Formula; Symmetry; Functional; Result
YPdSi3; I4mm; r²SCAN; "imaginary part of the dielectric constant due to interband transitions at 3 eV 19; imaginary part of the dielectric constant due to interband transitions at 5 eV 7.2"
orthorhombic Sc3Zr5; Cmmm, orthorhombic; r²SCAN; "n(Sc 3d) per atom summed over filled states 1.8; E_F-referenced center of mass of the occupied Sc 3d partial DOS -1.13 eV; n(Zr 4d) per atom summed over filled states 3.2; E_F-referenced center of mass of the occupied Zr 4d partial DOS -1.23 eV"
HfTiMnCo; P4mm; r²SCAN; compression modulus 168 GPa
Ba3LaTe4; Cmmm; r²SCAN+rVV10; "orbital-resolved DOS at E_F for Ba 5d (eV⁻¹ per Ba atom) 0.40; orbital-resolved DOS at E_F for La 5d (eV⁻¹ per La atom) 0.93; orbital-resolved DOS at E_F for La 4f (eV⁻¹ per La atom) 0.16; orbital-resolved DOS at E_F for Te 5s (eV⁻¹ per Te atom) 0.001; orbital-resolved DOS at E_F for Te 5p (eV⁻¹ per Te atom) 0.035"